{"compound": "C11H18Cl3N3O3", "space_group": "Pc", "method": "HSE06", "theoretical band gap [eV]": 5.75}
{"compound": "La4NiCo3O12", "space_group": "P-1", "method": "HSE06", "theoretical band gap [eV]": 1.64}
{"compound": "SrCa2SbN", "space_group": "P4/mmm", "method": "HSE06", "theoretical band gap [eV]": 0.95}
{"compound": "SrBiPaO2", "space_group": "I4mm", "method": "HSE06", "theoretical band gap [eV]": 0.46}
{"compound": "BaTbPuO6", "space_group": "P-31c", "method": "HSE06", "remark": "4f levels left out", "theoretical band gap [eV]": 3.23}
{"compound": "KNiTiS3", "space_group": "P2_1/m", "method": "r2SCAN", "theoretical band gap [eV]": 0.23}
{"compound": "FeV5O12", "space_group": "P1", "method": "HSE06", "theoretical band gap [eV]": 0.79}
{"compound": "In2(CN2)3", "space_group": "R-3c", "method": "HSE06", "theoretical band gap [eV]": 3.37}